PBE+D3 run on CdHgTe2 (11-20) (P3m1, #156), 4.6 Å thin film finished: ionization energy = 5.34 eV
GGA-PBEsol run on SrCu2O3 (100) (Cmmm, #65), 3.9 Å thin film finished: ionization energy = 4.52 eV
r2SCAN meta-GGA run on MgZn2O3 (010) (Imm2, #44), 4.8 Å thin film finished: ionization energy = 6.01 eV
r²SCAN+D3(BJ) run on Sn3S4Se2 (C2/m, #12), isolated sheet, 2-layer slab finished: ionization energy = 6.40 eV
r²SCAN+rVV10 run on titanium dioxide (10-11) (P3_121, #152), 3.9 Å thin film finished: ionization energy = 7.80 eV; vs experiment: TiO2 (phase not stated): ionisation energy 7.3 eV
r2SCAN meta-GGA run on Mg3P2 (Pn-3m), (111) surface, 10.4 Å film finished: ionization energy = 4.29 eV
HSE06@PBE run on cinnabar HgTe (P3121), (10-10) surface, 10.9 Å film finished: ionization energy = 5.52 eV; vs experiment: HgTe (F-43m): ionisation energy 5.5 eV (photoelectric threshold)
DFT-LDA run on cubic gallium antimonide (110), 4.4 Å thin film finished: ionization energy = 4.94 eV; vs experiment: ionisation energy 4.76 eV (single crystal, (110) face, photoelectric threshold)
HSE03 run on Sb2SSeTe (R3m, #160), isolated sheet, layer count 1 (remark: doubtful) finished: ionization energy = 5.75 eV
GGA-PBE run on Ga2AlAs3 (I-4m2), (100) surface, 8.1 Å film finished: ionization energy = 5.11 eV
PBE+D3(BJ) run on SrCa2F6 (110) (Immm, #71), 9.8 Å thin film finished: ionization energy = 7.83 eV
HSE06@PBE run on WSSe, isolated sheet (remark: doubtful) finished: ionization energy = 5.65 eV